| crystal | space group | system | theory | remark | result | experiment |
|---|---|---|---|---|---|---|
| Zr2TiIr2In3 | Amm2, orthorhombic | Ta replacing Zr (TaZr), 1 in 6 | PET-MAD-S 1.6 (machine-learned potential) | - | substitutional energy 1.37 eV | - |
| La2Y2Sb3Bi | I4/mmm, tetragonal | - | hybrid DFT (HSE06) | doubtful: it includes the strain energy of another functional's geometry | enthalpy of mixing ΔH_mix from the I4/mmm end members La4Sb3Bi and Y4Sb3Bi 36.60 meV/atom | - |
| Rh4InSe8 | F-43m, cubic | (001)-oriented surface, 10.5 Å film | hybrid DFT (HSE06) | - | electronic density of states near the Fermi level (within about 0.2 eV) 0.332 states/eV per atom | - |
| Ga7Al3 | P-1, triclinic | neutral Ga-site vacancy (VGa) (site 1 of 4), 30-atom cell | DFT (LDA) | - | electronic density of states near the Fermi level (within about 0.4 eV) 0.398 states/eV per atom | - |
| Hg3ZnSTe3 | R3m, rhombohedral | - | hybrid DFT (HSE06) | - | calculated maximum bandgap in the neighbourhood of the Fermi energy 0.545 eV; calculated HOMO-LUMO energy gap ΔE_HL 0.545 eV | - |
| InAl2Ga3Se5S | Cm, monoclinic | - | mBJ | doubtful | electron effective mass 0.47 m0 | - |
| Ir2ZnGa | P4/mmm | - | MACE-MPA-0 (machine-learned potential) | - | Voigt–Reuss–Hill shear modulus 85.13 GPa; E_Hill 227.0 GPa; c11 322.7 GPa; c12 186.8 GPa; c13 183.2 GPa; c33 293.0 GPa | - |
| Nb3WSeTe7 | Cm, monoclinic | neutral Te-site vacancy (VTe) (site 3 of 7), 36-atom cell | r2SCAN+rVV10 | - | electronic density of states near the Fermi level (within about 0.4 eV) 0.718 states/eV per atom | - |
| PdNi4 | C2/m | (100) surface, 10.8 Å film | rMS-RPBEl | - | work function 4.42 eV | - |
| ZrBr2 | R-3, rhombohedral | - | vdW-DF-cx | doubtful: it includes the strain energy of another functional's geometry | formation energy -1.62 eV/atom | ZrBr2 (trigonal): formation enthalpy -404.6 kJ/mol (298 K) |
| AlInGa6Te6S2 | Cm, monoclinic | - | HSE06+D3 | - | enthalpy of mixing ΔH_mix from the P3m1 end members InGa3Te3S and AlGa3Te3S -7.732 meV/atom | - |
| Sr2AlGeBi | P21/m | - | DFT-PBEsol | - | formation energy -0.57 eV/atom | - |